RPBE gives a (0001)-oriented surface of Cd3Zr2 in R-3m, no. 166 (slab: large) (remark: relaxed again to a volume 10% larger than its try's) an E_ads of OH (RPBE) of -0.01 eV.

RPBE predicts that a (0 1 1)-oriented surface of NiPd3Si4 in Pm, no. 6 has an E_ads of OH (RPBE) of -1.20 eV.

RPBE gives the (010) surface of Ni8PdPt3Ir4O32 in Pmm2 (slab: large) an E_ads of OH (RPBE) of 1.52 eV, an E_ads of OOH (RPBE) of 4.38 eV and an E_ads(OH) − E_ads(OOH) (RPBE) of -2.87 eV.

RPBE gives a (0001)-oriented surface of As6CuGaMgSn3 in P3m1, no. 156 an E_ads of OH (RPBE) of 0.11 eV.

RPBE predicts that a (0 1 0)-oriented surface of AuCu2Te3 in Cmcm, no. 63 (slab: large) has an E_ads of OH (RPBE) of 1.30 eV, an E_ads of OOH (RPBE) of 4.51 eV and an E_ads(OH) − E_ads(OOH) (RPBE) of -3.21 eV.

RPBE predicts that the (104) surface of Mg4AgPb3 in P4/mmm has an E_ads of OH (RPBE) of -1.07 eV, a DFT (RPBE) adsorption energy for Cl* of -1.41 eV and a difference in adsorption energy (Cl minus OH) calculated with the RPBE functional of -0.34 eV.

RPBE predicts that Ga2Pt4Rh in Ibam, no. 72 (remark: +0.41 eV and +0.15 eV on other faces) has an E_ads of OH (RPBE) of 0.12 eV.

RPBE gives PdO2 (palladium dioxide) in Pa-3, no. 205 (slab: large) an E_ads of OH (RPBE) of 1.41 eV, an E_ads of OOH (RPBE) of 4.25 eV and an E_ads(OH) − E_ads(OOH) (RPBE) of -2.84 eV.

RPBE predicts that the (001) surface of AcPd4Au in Cmmm has an E_ads of OH (RPBE) of -0.46 eV.

RPBE predicts that the (100) surface of Cs3HgCl5 in I4/mcm (remark: relaxed again to an a axis 10% longer than its try's) has an E_ads of OH (RPBE) of 2.11 eV.

RPBE gives the (10-1) surface of Cs2RuIr7Te16 in Pm (slab: large) an E_ads of OH (RPBE) of 0.44 eV, an E_ads of OOH (RPBE) of 3.37 eV and an E_ads(OH) − E_ads(OOH) (RPBE) of -2.93 eV.

RPBE predicts that a (0001)-oriented surface of BiHf6Mg29N4 in P3m1, no. 156 has an E_ads of OH (RPBE) of -1.27 eV, a DFT (RPBE) adsorption energy for Cl* of -1.51 eV and a difference in adsorption energy (Cl minus OH) calculated with the RPBE functional of -0.24 eV.

RPBE predicts that Au4HgSb12 in Im-3, no. 204 (slab: large) has an E_ads of OH (RPBE) of 0.27 eV, an E_ads of OOH (RPBE) of 3.68 eV and an E_ads(OH) − E_ads(OOH) (RPBE) of -3.41 eV.

RPBE gives a (0 0 1)-oriented surface of Ga4NbZr in Cmcm, no. 63 an E_ads of OH (RPBE) of -0.75 eV.

RPBE predicts that a (1 3 0)-oriented surface of B5Mg2V in Cmcm, no. 63 has an E_ads of OH (RPBE) of -1.78 eV, a DFT (RPBE) adsorption energy for Cl* of -2.16 eV and a difference in adsorption energy (Cl minus OH) calculated with the RPBE functional of -0.38 eV.

RPBE gives a (0 0 1)-oriented surface of Al16MnVW6Zn8 in Pm, no. 6 (slab: large) an E_ads of OH (RPBE) of -0.96 eV.

RPBE gives a (1 1 0)-oriented surface of AgAuPd in Imm2, no. 44 an E_ads of OH (RPBE) of 1.15 eV.

RPBE gives a (1 1 0)-oriented surface of filled skutterudite KRu4Sb12 (slab: large) an E_ads of OH (RPBE) of -0.11 eV, an E_ads of OOH (RPBE) of 3.54 eV and an E_ads(OH) − E_ads(OOH) (RPBE) of -3.65 eV.